{"formula": "gas-phase ligand exchange between Zn(CH3)2 and AlH3 to form ZnH(CH3) and AlH2(CH3)", "xc": "collision-limit rate theory on CCSD(T)//ωB97X-D3(BJ)", "remark": "not checked against measurements; no saddle was found, and the real rate may be far lower", "log10 of an upper bound on the high-pressure-limit rate coefficient in cm³ molecule⁻¹ s⁻¹ at 100 °C": -9.3, "log10 of an upper bound on the high-pressure-limit rate coefficient in cm³ molecule⁻¹ s⁻¹ at 200 °C": -9.3, "log10 of an upper bound on the high-pressure-limit rate coefficient in cm³ molecule⁻¹ s⁻¹ at 300 °C": -9.3, "log10 of an upper bound on the high-pressure-limit rate coefficient in cm³ molecule⁻¹ s⁻¹ at 400 °C": -9.2}
{"formula": "formation of Al(CH3)2 and HCl from AlH(CH3)2 and a free Cl atom via gas-phase abstraction", "xc": "collision theory for hard spheres 5 Å across", "remark": "not checked against measurements; no saddle was found, and the real rate may be far lower; one step's saddle wasn't found in DFT; the pair may be trapped as a complex", "log10 of an upper bound on the high-pressure-limit rate coefficient in cm³ molecule⁻¹ s⁻¹ at 100 °C": -9.3, "log10 of an upper bound on the high-pressure-limit rate coefficient in cm³ molecule⁻¹ s⁻¹ at 200 °C": -9.3, "log10 of an upper bound on the high-pressure-limit rate coefficient in cm³ molecule⁻¹ s⁻¹ at 300 °C": -9.2, "log10 of an upper bound on the high-pressure-limit rate coefficient in cm³ molecule⁻¹ s⁻¹ at 400 °C": -9.2}
{"formula": "gas-phase ligand exchange between ScCl3 and Zn(C2H5)2 to form Sc(C2H5)Cl2 and Zn(C2H5)Cl", "xc": "collision-limit rate theory on r²SCAN-D4//ωB97X-D3(BJ)", "remark": "not checked against measurements; no saddle was found, and the real rate may be far lower", "log10 of an upper bound on the high-pressure-limit rate coefficient in cm³ molecule⁻¹ s⁻¹ at 100 °C": -13.8, "log10 of an upper bound on the high-pressure-limit rate coefficient in cm³ molecule⁻¹ s⁻¹ at 200 °C": -12.8, "log10 of an upper bound on the high-pressure-limit rate coefficient in cm³ molecule⁻¹ s⁻¹ at 300 °C": -12.1, "log10 of an upper bound on the high-pressure-limit rate coefficient in cm³ molecule⁻¹ s⁻¹ at 400 °C": -11.6}
{"formula": "gas-phase ligand exchange between Al(CH3)2Cl and BH3 to form AlH(CH3)2 and BH2Cl", "xc": "collision-limit rate theory on r²SCAN-D4//ωB97X-D3(BJ)", "remark": "not checked against measurements; no saddle was found, and the real rate may be far lower", "log10 of an upper bound on the high-pressure-limit rate coefficient in cm³ molecule⁻¹ s⁻¹ at 100 °C": -18.9, "log10 of an upper bound on the high-pressure-limit rate coefficient in cm³ molecule⁻¹ s⁻¹ at 200 °C": -16.6, "log10 of an upper bound on the high-pressure-limit rate coefficient in cm³ molecule⁻¹ s⁻¹ at 300 °C": -15.2, "log10 of an upper bound on the high-pressure-limit rate coefficient in cm³ molecule⁻¹ s⁻¹ at 400 °C": -14.2}
{"formula": "gas-phase ligand exchange between Ir(CH2CHCH2)(CO)3 and AlCl3 to form IrCl(CO)3 and Al(CH2CHCH2)Cl2", "xc": "collision-limit rate theory on ωB97M-V//ωB97X-D3(BJ)", "remark": "not checked against measurements; no saddle was found, and the real rate may be far lower; one step's saddle wasn't found in DFT", "log10 of an upper bound on the high-pressure-limit rate coefficient in cm³ molecule⁻¹ s⁻¹ at 100 °C": -18.7, "log10 of an upper bound on the high-pressure-limit rate coefficient in cm³ molecule⁻¹ s⁻¹ at 200 °C": -16.4, "log10 of an upper bound on the high-pressure-limit rate coefficient in cm³ molecule⁻¹ s⁻¹ at 300 °C": -14.9, "log10 of an upper bound on the high-pressure-limit rate coefficient in cm³ molecule⁻¹ s⁻¹ at 400 °C": -13.8}
{"formula": "gas-phase ligand exchange between MoI4 and Al(CH3)2Cl to form MoClI3 and Al(CH3)2I", "xc": "collision-limit rate theory on PBE0-D3(BJ)//ωB97X-D3(BJ)", "remark": "not checked against measurements; no saddle was found, and the real rate may be far lower", "log10 of an upper bound on the high-pressure-limit rate coefficient in cm³ molecule⁻¹ s⁻¹ at 100 °C": -11.7, "log10 of an upper bound on the high-pressure-limit rate coefficient in cm³ molecule⁻¹ s⁻¹ at 200 °C": -11.0, "log10 of an upper bound on the high-pressure-limit rate coefficient in cm³ molecule⁻¹ s⁻¹ at 300 °C": -10.6, "log10 of an upper bound on the high-pressure-limit rate coefficient in cm³ molecule⁻¹ s⁻¹ at 400 °C": -10.3}
{"formula": "MoOCl3 + CH3OH → MoO(CH3O)Cl2 + HCl (gas-phase protonolysis)", "xc": "collision-limit rate theory on r²SCAN-D4//ωB97X-D3(BJ)", "remark": "the same calculation in ωB97M-V missed its lab check on rates; no saddle was found, and the real rate may be far lower", "log10 of an upper bound on the high-pressure-limit rate coefficient in cm³ molecule⁻¹ s⁻¹ at 100 °C": -10.1, "log10 of an upper bound on the high-pressure-limit rate coefficient in cm³ molecule⁻¹ s⁻¹ at 200 °C": -10.2, "log10 of an upper bound on the high-pressure-limit rate coefficient in cm³ molecule⁻¹ s⁻¹ at 300 °C": -10.2, "log10 of an upper bound on the high-pressure-limit rate coefficient in cm³ molecule⁻¹ s⁻¹ at 400 °C": -10.3}
{"formula": "the gas-phase abstraction Cu(iPr-amd) + Cl → Cu(CH3CH(CH2)NC(CH3)NCH(CH3)CH3) + HCl", "case": "iPr-amd: N,N'-diisopropylacetamidinate", "xc": "collision theory for hard spheres 5 Å across", "remark": "not checked against measurements; no saddle was found, and the real rate may be far lower; the pair may be trapped as a complex", "log10 of an upper bound on the high-pressure-limit rate coefficient in cm³ molecule⁻¹ s⁻¹ at 100 °C": -9.4, "log10 of an upper bound on the high-pressure-limit rate coefficient in cm³ molecule⁻¹ s⁻¹ at 200 °C": -9.3, "log10 of an upper bound on the high-pressure-limit rate coefficient in cm³ molecule⁻¹ s⁻¹ at 300 °C": -9.3, "log10 of an upper bound on the high-pressure-limit rate coefficient in cm³ molecule⁻¹ s⁻¹ at 400 °C": -9.3}
{"formula": "the gas-phase insertion ScBr3 + SiCl2 → Sc(SiBrCl2)Br2", "xc": "collision theory for hard spheres 5 Å across", "remark": "not checked against measurements; no saddle was found, and the real rate may be far lower; may be far slower at low pressure", "log10 of an upper bound on the high-pressure-limit rate coefficient in cm³ molecule⁻¹ s⁻¹ at 100 °C": -9.6, "log10 of an upper bound on the high-pressure-limit rate coefficient in cm³ molecule⁻¹ s⁻¹ at 200 °C": -9.5, "log10 of an upper bound on the high-pressure-limit rate coefficient in cm³ molecule⁻¹ s⁻¹ at 300 °C": -9.5, "log10 of an upper bound on the high-pressure-limit rate coefficient in cm³ molecule⁻¹ s⁻¹ at 400 °C": -9.5}
{"formula": "HfF4 + CH3OH → Hf(CH3O)F3 + HF (gas-phase protonolysis)", "xc": "collision-limit rate theory on PW6B95-D3(BJ)//ωB97X-D3(BJ)", "remark": "the same calculation in ωB97M-V missed its lab check on rates; no saddle was found, and the real rate may be far lower", "log10 of an upper bound on the high-pressure-limit rate coefficient in cm³ molecule⁻¹ s⁻¹ at 100 °C": -13.4, "log10 of an upper bound on the high-pressure-limit rate coefficient in cm³ molecule⁻¹ s⁻¹ at 200 °C": -12.6, "log10 of an upper bound on the high-pressure-limit rate coefficient in cm³ molecule⁻¹ s⁻¹ at 300 °C": -12.1, "log10 of an upper bound on the high-pressure-limit rate coefficient in cm³ molecule⁻¹ s⁻¹ at 400 °C": -11.7}
{"formula": "the gas-phase ligand exchange Nb((CH3)3CN)(N(CH3)2)3 + Al(CH3)3 → Nb((CH3)3CN)(N(CH3)2)2(CH3) + Al(N(CH3)2)(CH3)2", "xc": "collision-limit rate theory on ωB97M-V//ωB97X-D3(BJ)", "remark": "not checked against measurements; no saddle was found, and the real rate may be far lower; the pair may be trapped as a complex", "log10 of an upper bound on the high-pressure-limit rate coefficient in cm³ molecule⁻¹ s⁻¹ at 100 °C": -9.6, "log10 of an upper bound on the high-pressure-limit rate coefficient in cm³ molecule⁻¹ s⁻¹ at 200 °C": -9.5, "log10 of an upper bound on the high-pressure-limit rate coefficient in cm³ molecule⁻¹ s⁻¹ at 300 °C": -9.5, "log10 of an upper bound on the high-pressure-limit rate coefficient in cm³ molecule⁻¹ s⁻¹ at 400 °C": -9.5}
{"formula": "protonolysis channel of the gas-phase RhCl(CO)2 + (CH3)3CNH2 reaction leading to Rh((CH3)3CNH)(CO)2 + HCl", "xc": "collision-limit rate theory on PBE0-D3(BJ)//ωB97X-D3(BJ)", "remark": "the same calculation in ωB97M-V missed its lab check on rates; no saddle was found, and the real rate may be far lower; the pair may be trapped as a complex", "log10 of an upper bound on the high-pressure-limit rate coefficient in cm³ molecule⁻¹ s⁻¹ at 100 °C": -20.4, "log10 of an upper bound on the high-pressure-limit rate coefficient in cm³ molecule⁻¹ s⁻¹ at 200 °C": -18.5, "log10 of an upper bound on the high-pressure-limit rate coefficient in cm³ molecule⁻¹ s⁻¹ at 300 °C": -17.2, "log10 of an upper bound on the high-pressure-limit rate coefficient in cm³ molecule⁻¹ s⁻¹ at 400 °C": -16.3}
{"formula": "gas-phase ligand exchange between Nb(CH3)3Cl2 and BH3 to form NbH(CH3)3Cl and BH2Cl", "xc": "collision-limit rate theory on CCSD(T)//ωB97X-D3(BJ)", "remark": "not checked against measurements; no saddle was found, and the real rate may be far lower; the pair may be trapped as a complex", "log10 of an upper bound on the high-pressure-limit rate coefficient in cm³ molecule⁻¹ s⁻¹ at 100 °C": -18.0, "log10 of an upper bound on the high-pressure-limit rate coefficient in cm³ molecule⁻¹ s⁻¹ at 200 °C": -15.8, "log10 of an upper bound on the high-pressure-limit rate coefficient in cm³ molecule⁻¹ s⁻¹ at 300 °C": -14.3, "log10 of an upper bound on the high-pressure-limit rate coefficient in cm³ molecule⁻¹ s⁻¹ at 400 °C": -13.2}
{"formula": "gas-phase ligand exchange between TaF5 and Al(CH3)2Cl to form TaClF4 and Al(CH3)2F", "xc": "collision-limit rate theory on ωB97M-V//ωB97X-D3(BJ)", "remark": "not checked against measurements; no saddle was found, and the real rate may be far lower; the pair may be trapped as a complex", "log10 of an upper bound on the high-pressure-limit rate coefficient in cm³ molecule⁻¹ s⁻¹ at 100 °C": -10.4, "log10 of an upper bound on the high-pressure-limit rate coefficient in cm³ molecule⁻¹ s⁻¹ at 200 °C": -10.1, "log10 of an upper bound on the high-pressure-limit rate coefficient in cm³ molecule⁻¹ s⁻¹ at 300 °C": -9.9, "log10 of an upper bound on the high-pressure-limit rate coefficient in cm³ molecule⁻¹ s⁻¹ at 400 °C": -9.8}
{"formula": "vapor-phase exchange reaction of ScCl3 with SiH3N(CH3)2 yielding Sc(N(CH3)2)Cl2 and SiH3Cl", "xc": "collision-limit rate theory on PW6B95-D3(BJ)//ωB97X-D3(BJ)", "remark": "not checked against measurements; no saddle was found, and the real rate may be far lower; the pair may be trapped as a complex", "log10 of an upper bound on the high-pressure-limit rate coefficient in cm³ molecule⁻¹ s⁻¹ at 100 °C": -15.1, "log10 of an upper bound on the high-pressure-limit rate coefficient in cm³ molecule⁻¹ s⁻¹ at 200 °C": -14.0, "log10 of an upper bound on the high-pressure-limit rate coefficient in cm³ molecule⁻¹ s⁻¹ at 300 °C": -13.3, "log10 of an upper bound on the high-pressure-limit rate coefficient in cm³ molecule⁻¹ s⁻¹ at 400 °C": -12.7}
{"formula": "gas-phase ligand exchange Ni(CH2CHCH2)Cp + Al(CH3)3 → Ni(CH3)Cp + Al(CH2CHCH2)(CH3)2", "xc": "collision-limit rate theory on PW6B95-D3(BJ)//ωB97X-D3(BJ)", "remark": "not checked against measurements; no saddle was found, and the real rate may be far lower; needs a change of spin, so may be far slower", "decadic logarithm of an upper limit on the high-pressure rate constant k∞ (cm³ molecule⁻¹ s⁻¹) on the triplet potential energy surface at 100 °C": -20.7, "decadic logarithm of an upper limit on the high-pressure rate constant k∞ (cm³ molecule⁻¹ s⁻¹) on the triplet potential energy surface at 200 °C": -17.8, "decadic logarithm of an upper limit on the high-pressure rate constant k∞ (cm³ molecule⁻¹ s⁻¹) on the triplet potential energy surface at 300 °C": -15.9, "decadic logarithm of an upper limit on the high-pressure rate constant k∞ (cm³ molecule⁻¹ s⁻¹) on the triplet potential energy surface at 400 °C": -14.6}
{"formula": "gas-phase ligand exchange between In(CH3)3 and Al(C2H5)3 to form In(C2H5)(CH3)2 and Al(C2H5)2(CH3)", "xc": "collision-limit rate theory on r²SCAN-D4//ωB97X-D3(BJ)", "remark": "not checked against measurements; no saddle was found, and the real rate may be far lower", "log10 of an upper bound on the high-pressure-limit rate coefficient in cm³ molecule⁻¹ s⁻¹ at 100 °C": -9.6, "log10 of an upper bound on the high-pressure-limit rate coefficient in cm³ molecule⁻¹ s⁻¹ at 200 °C": -9.6, "log10 of an upper bound on the high-pressure-limit rate coefficient in cm³ molecule⁻¹ s⁻¹ at 300 °C": -9.5, "log10 of an upper bound on the high-pressure-limit rate coefficient in cm³ molecule⁻¹ s⁻¹ at 400 °C": -9.5}
{"formula": "the gas-phase oxidative addition RhCp + H2 → RhH2Cp", "xc": "collision theory for hard spheres 5 Å across", "remark": "not checked against measurements; no saddle was found, and the real rate may be far lower; needs a change of spin, so may be far slower; may be far slower at low pressure", "base-10 logarithm of an upper bound to the singlet-path bimolecular rate constant in cm³ molecule⁻¹ s⁻¹ at 100 °C in the high-pressure limit": -8.8, "base-10 logarithm of an upper bound to the singlet-path bimolecular rate constant in cm³ molecule⁻¹ s⁻¹ at 200 °C in the high-pressure limit": -8.8, "base-10 logarithm of an upper bound to the singlet-path bimolecular rate constant in cm³ molecule⁻¹ s⁻¹ at 300 °C in the high-pressure limit": -8.7, "base-10 logarithm of an upper bound to the singlet-path bimolecular rate constant in cm³ molecule⁻¹ s⁻¹ at 400 °C in the high-pressure limit": -8.7}
{"formula": "the gas-phase ligand exchange TiF4 + Al(CH3)2Cl → TiClF3 + Al(CH3)2F", "xc": "collision-limit rate theory on PBE0-D3(BJ)//ωB97X-D3(BJ)", "remark": "not checked against measurements; no saddle was found, and the real rate may be far lower", "log10 of an upper bound on the high-pressure-limit rate coefficient in cm³ molecule⁻¹ s⁻¹ at 100 °C": -9.9, "log10 of an upper bound on the high-pressure-limit rate coefficient in cm³ molecule⁻¹ s⁻¹ at 200 °C": -9.8, "log10 of an upper bound on the high-pressure-limit rate coefficient in cm³ molecule⁻¹ s⁻¹ at 300 °C": -9.7, "log10 of an upper bound on the high-pressure-limit rate coefficient in cm³ molecule⁻¹ s⁻¹ at 400 °C": -9.6}
{"formula": "gas-phase Cl/N(CH3)2 exchange between HfCl4 and Al(N(CH3)2)3 yielding Hf(N(CH3)2)Cl3 and Al(N(CH3)2)2Cl", "xc": "collision theory for hard spheres 5 Å across", "remark": "not checked against measurements; no saddle was found, and the real rate may be far lower; the pair may be trapped as a complex", "log10 of an upper bound on the high-pressure-limit rate coefficient in cm³ molecule⁻¹ s⁻¹ at 100 °C": -9.7, "log10 of an upper bound on the high-pressure-limit rate coefficient in cm³ molecule⁻¹ s⁻¹ at 200 °C": -9.6, "log10 of an upper bound on the high-pressure-limit rate coefficient in cm³ molecule⁻¹ s⁻¹ at 300 °C": -9.6, "log10 of an upper bound on the high-pressure-limit rate coefficient in cm³ molecule⁻¹ s⁻¹ at 400 °C": -9.5}
{"formula": "gas-phase ligand exchange between HfCl4 and Al(CH3)3 to form Hf(CH3)Cl3 and Al(CH3)2Cl", "xc": "collision-limit rate theory on CCSD(T)//ωB97X-D3(BJ)", "remark": "not checked against measurements; no saddle was found, and the real rate may be far lower", "log10 of an upper bound on the high-pressure-limit rate coefficient in cm³ molecule⁻¹ s⁻¹ at 100 °C": -10.3, "log10 of an upper bound on the high-pressure-limit rate coefficient in cm³ molecule⁻¹ s⁻¹ at 200 °C": -9.9, "log10 of an upper bound on the high-pressure-limit rate coefficient in cm³ molecule⁻¹ s⁻¹ at 300 °C": -9.7, "log10 of an upper bound on the high-pressure-limit rate coefficient in cm³ molecule⁻¹ s⁻¹ at 400 °C": -9.6}
{"formula": "abstraction MoOCl4(g) + SiCl3(g) → MoOCl3(g) + SiCl4(g)", "xc": "collision theory for hard spheres 5 Å across", "remark": "not checked against measurements; no saddle was found, and the real rate may be far lower", "log10 of an upper bound on the high-pressure-limit rate coefficient in cm³ molecule⁻¹ s⁻¹ at 100 °C": -9.6, "log10 of an upper bound on the high-pressure-limit rate coefficient in cm³ molecule⁻¹ s⁻¹ at 200 °C": -9.6, "log10 of an upper bound on the high-pressure-limit rate coefficient in cm³ molecule⁻¹ s⁻¹ at 300 °C": -9.5, "log10 of an upper bound on the high-pressure-limit rate coefficient in cm³ molecule⁻¹ s⁻¹ at 400 °C": -9.5}
{"formula": "gas-phase ligand exchange between MoO2Br2 and Al(CH3)2Cl to form MoO2BrCl and Al(CH3)2Br", "xc": "collision-limit rate theory on ωB97M-V//ωB97X-D3(BJ)", "remark": "not checked against measurements; no saddle was found, and the real rate may be far lower", "log10 of an upper bound on the high-pressure-limit rate coefficient in cm³ molecule⁻¹ s⁻¹ at 100 °C": -10.2, "log10 of an upper bound on the high-pressure-limit rate coefficient in cm³ molecule⁻¹ s⁻¹ at 200 °C": -10.0, "log10 of an upper bound on the high-pressure-limit rate coefficient in cm³ molecule⁻¹ s⁻¹ at 300 °C": -9.9, "log10 of an upper bound on the high-pressure-limit rate coefficient in cm³ molecule⁻¹ s⁻¹ at 400 °C": -9.8}
{"formula": "abstraction TiI4(g) + SiH3(g) → TiI3(g) + SiH3I(g)", "xc": "collision theory for hard spheres 5 Å across", "remark": "not checked against measurements; no saddle was found, and the real rate may be far lower", "log10 of an upper bound on the high-pressure-limit rate coefficient in cm³ molecule⁻¹ s⁻¹ at 100 °C": -9.4, "log10 of an upper bound on the high-pressure-limit rate coefficient in cm³ molecule⁻¹ s⁻¹ at 200 °C": -9.3, "log10 of an upper bound on the high-pressure-limit rate coefficient in cm³ molecule⁻¹ s⁻¹ at 300 °C": -9.3, "log10 of an upper bound on the high-pressure-limit rate coefficient in cm³ molecule⁻¹ s⁻¹ at 400 °C": -9.3}
{"formula": "gas-phase ligand exchange between HfF4 and Al(CH3)3 to form Hf(CH3)F3 and Al(CH3)2F", "xc": "collision-limit rate theory on PW6B95-D3(BJ)//ωB97X-D3(BJ)", "remark": "not checked against measurements; no saddle was found, and the real rate may be far lower; the pair may be trapped as a complex", "log10 of an upper bound on the high-pressure-limit rate coefficient in cm³ molecule⁻¹ s⁻¹ at 100 °C": -9.9, "log10 of an upper bound on the high-pressure-limit rate coefficient in cm³ molecule⁻¹ s⁻¹ at 200 °C": -9.7, "log10 of an upper bound on the high-pressure-limit rate coefficient in cm³ molecule⁻¹ s⁻¹ at 300 °C": -9.6, "log10 of an upper bound on the high-pressure-limit rate coefficient in cm³ molecule⁻¹ s⁻¹ at 400 °C": -9.5}
{"formula": "RhCl3 + HI → RhCl2I + HCl (gas-phase protonolysis)", "xc": "collision theory for hard spheres 5 Å across", "remark": "not checked against measurements; no saddle was found, and the real rate may be far lower; needs a change of spin, so may be far slower", "decadic logarithm of an upper limit on the high-pressure rate constant k∞ (cm³ molecule⁻¹ s⁻¹) on the triplet potential energy surface at 100 °C": -9.6, "decadic logarithm of an upper limit on the high-pressure rate constant k∞ (cm³ molecule⁻¹ s⁻¹) on the triplet potential energy surface at 200 °C": -9.6, "decadic logarithm of an upper limit on the high-pressure rate constant k∞ (cm³ molecule⁻¹ s⁻¹) on the triplet potential energy surface at 300 °C": -9.5, "decadic logarithm of an upper limit on the high-pressure rate constant k∞ (cm³ molecule⁻¹ s⁻¹) on the triplet potential energy surface at 400 °C": -9.5}
{"formula": "gas-phase ligand exchange Al(CH3CH(CH3)O)(CH3)2 + AlH3 → AlH(CH3)2 + AlH2(CH3CH(CH3)O)", "xc": "collision-limit rate theory on PBE0-D3(BJ)//ωB97X-D3(BJ)", "remark": "not checked against measurements; no saddle was found, and the real rate may be far lower; the pair may be trapped as a complex", "log10 of an upper bound on the high-pressure-limit rate coefficient in cm³ molecule⁻¹ s⁻¹ at 100 °C": -9.5, "log10 of an upper bound on the high-pressure-limit rate coefficient in cm³ molecule⁻¹ s⁻¹ at 200 °C": -9.4, "log10 of an upper bound on the high-pressure-limit rate coefficient in cm³ molecule⁻¹ s⁻¹ at 300 °C": -9.3, "log10 of an upper bound on the high-pressure-limit rate coefficient in cm³ molecule⁻¹ s⁻¹ at 400 °C": -9.3}
{"formula": "vapor-phase exchange reaction of AlF3 with SiH3N(CH3)2 yielding Al(N(CH3)2)F2 and SiH3F", "xc": "collision-limit rate theory on PW6B95-D3(BJ)//ωB97X-D3(BJ)", "remark": "not checked against measurements; no saddle was found, and the real rate may be far lower; the pair may be trapped as a complex", "log10 of an upper bound on the high-pressure-limit rate coefficient in cm³ molecule⁻¹ s⁻¹ at 100 °C": -9.9, "log10 of an upper bound on the high-pressure-limit rate coefficient in cm³ molecule⁻¹ s⁻¹ at 200 °C": -9.9, "log10 of an upper bound on the high-pressure-limit rate coefficient in cm³ molecule⁻¹ s⁻¹ at 300 °C": -9.9, "log10 of an upper bound on the high-pressure-limit rate coefficient in cm³ molecule⁻¹ s⁻¹ at 400 °C": -9.9}
{"formula": "gas-phase oxidative addition Ru(PhEt) + H2 → RuH2(PhEt)", "case": "PhEt: ethylbenzene", "xc": "collision theory for hard spheres 5 Å across", "remark": "not checked against measurements; no saddle was found, and the real rate may be far lower; one step's saddle wasn't found in DFT; needs a change of spin, so may be far slower; may be far slower at low pressure", "base-10 logarithm of an upper bound to the singlet-path bimolecular rate constant in cm³ molecule⁻¹ s⁻¹ at 100 °C in the high-pressure limit": -8.8, "base-10 logarithm of an upper bound to the singlet-path bimolecular rate constant in cm³ molecule⁻¹ s⁻¹ at 200 °C in the high-pressure limit": -8.8, "base-10 logarithm of an upper bound to the singlet-path bimolecular rate constant in cm³ molecule⁻¹ s⁻¹ at 300 °C in the high-pressure limit": -8.7, "base-10 logarithm of an upper bound to the singlet-path bimolecular rate constant in cm³ molecule⁻¹ s⁻¹ at 400 °C in the high-pressure limit": -8.7}
{"formula": "vapor-phase exchange reaction of RhCl(CO)2 with SiH3N(CH3)2 yielding Rh(N(CH3)2)(CO)2 and SiH3Cl", "xc": "collision-limit rate theory on PBE0-D3(BJ)//ωB97X-D3(BJ)", "remark": "not checked against measurements; no saddle was found, and the real rate may be far lower; the pair may be trapped as a complex", "log10 of an upper bound on the high-pressure-limit rate coefficient in cm³ molecule⁻¹ s⁻¹ at 100 °C": -13.6, "log10 of an upper bound on the high-pressure-limit rate coefficient in cm³ molecule⁻¹ s⁻¹ at 200 °C": -13.0, "log10 of an upper bound on the high-pressure-limit rate coefficient in cm³ molecule⁻¹ s⁻¹ at 300 °C": -12.6, "log10 of an upper bound on the high-pressure-limit rate coefficient in cm³ molecule⁻¹ s⁻¹ at 400 °C": -12.3}
{"formula": "formation of BCl2 and HCl from BCl3 and a free H atom via gas-phase abstraction", "xc": "collision-limit rate theory on ωB97M-V//ωB97X-D3(BJ)", "remark": "no saddle was found, and the real rate may be far lower", "log10 of an upper bound on the high-pressure-limit rate coefficient in cm³ molecule⁻¹ s⁻¹ at 100 °C": -16.9, "log10 of an upper bound on the high-pressure-limit rate coefficient in cm³ molecule⁻¹ s⁻¹ at 200 °C": -14.7, "log10 of an upper bound on the high-pressure-limit rate coefficient in cm³ molecule⁻¹ s⁻¹ at 300 °C": -13.3, "log10 of an upper bound on the high-pressure-limit rate coefficient in cm³ molecule⁻¹ s⁻¹ at 400 °C": -12.3}
{"formula": "vapor-phase SiH2 insertion into a bond of InCl3 producing In(SiH2Cl)Cl2", "xc": "collision theory for hard spheres 5 Å across", "remark": "not checked against measurements; no saddle was found, and the real rate may be far lower; may be far slower at low pressure", "log10 of an upper bound on the high-pressure-limit rate coefficient in cm³ molecule⁻¹ s⁻¹ at 100 °C": -9.4, "log10 of an upper bound on the high-pressure-limit rate coefficient in cm³ molecule⁻¹ s⁻¹ at 200 °C": -9.3, "log10 of an upper bound on the high-pressure-limit rate coefficient in cm³ molecule⁻¹ s⁻¹ at 300 °C": -9.3, "log10 of an upper bound on the high-pressure-limit rate coefficient in cm³ molecule⁻¹ s⁻¹ at 400 °C": -9.2}